Bi3SbTe6 (space group R-3m), interstitial As, an ordered alloy by DD-RSH-CAM -> d_min(As–Te), q = +3 2.86 angstrom, d_min(As–Te), q = +1 2.62 angstrom, d_min(As–Te), q = -1 2.54 angstrom